TaAl5 (space group P4/nmm) / r²SCAN, from the optical spectrum / plasma energy of the free electrons 4.51 eV
strontium yttrium tantalate (Sr2YTaO6) (space group #87) / r²SCAN with the gap of HSE06, with independent particles / highest principal long-wave refractive index 1.97 / energy of the single oscillator that stands for its dispersion 9.7 eV